Au1 Br4 Fr5 [I4/mmm], (100) slab, 5.2 Å film by PET-MAD-S 1.6 (machine-learned potential) => surface energy 0.14 J/m^2
Ba1 Fe1 I1 O6 [P312], neutral native iodine interstitial, 27-atom cell by rMS-RPBEl (remark: not the ground state) => net spin magnetisation per cell 14 Bohr magnetons, maximum spin magnetic moment on a single atom 4.012 Bohr magnetons
silver(I) chloride [R3m], (11-20) slab, 4.2 Å film by HSE06 => calculated Eg (direct) 3.435 eV; vs experiment: bulk AgCl (Fm-3m): smallest direct gap = 5.15 eV
zirconium triselenide [P21/m], titanium incorporated on the selenium sublattice (site 3 of 3), 1 in 24 by r2SCAN+D3(BJ) => density of electronic states g(E) within roughly 0.4 eV on either side of the Fermi level 0.205 states/eV per atom, electron spin polarization in an energy window around EF 10.37 %, net spin magnetisation per cell 1.993 Bohr magnetons, maximum spin magnetic moment on a single atom 1.104 Bohr magnetons
BaBi2Al2O7 [R32], Ge substituting for Bi, 1 in 8 by EV93 => net spin magnetisation per cell 1.001 Bohr magnetons, maximum spin magnetic moment on a single atom 0.307 Bohr magnetons
Cu1 F6 Rh1 [R-3] by PBEsol => maximum spin magnetic moment on a single atom 0.746 Bohr magnetons
CaAs2 [Pnma], (001) surface, 10.4 Å film by r2SCAN+D3(BJ)+SOC (remark: doubtful: it includes the strain energy of another functional's geometry) => surface energy 0.93 J/m^2
Co1 Ni1 Pt1 Si3 [R3m] by mBEEF => density of electronic states g(E) within roughly 0.4 eV on either side of the Fermi level 0.457 states/eV per atom